Simulation summary

[r2SCAN+U] LiCo2O4 (P2/c): E_form = -1.35 eV per atom
[r2SCAN meta-GGA] GdAlO3 (Pm-3m): E_form = -3.51 eV per atom; vs experiment: GdAlO3 (perovskite, Pnma): formation enthalpy = -1785 kJ/mol, or -3.7001 eV/atom (298 K)
[r2SCAN meta-GGA] Ti2Ga2Al3Ge (P-4m2): E_form = -0.44 eV per atom
[r2SCAN+U] Ni3Mn2TeO8 (R-3m): E_form = -1.50 eV per atom
[r2SCAN+D4] SbBrO2F6 (P2/c): E_form = -1.56 eV per atom
[r2SCAN meta-GGA] Nb2HgC (P6_3/mmc), spin-paired calculation: E_form = -0.43 eV per atom
[DFT (PBE)] Cs6Te2S (P4_2/mnm): E_form = -0.95 eV per atom
[DFT (PBE)] Zn2SiS4 (I-4): E_form = -0.72 eV per atom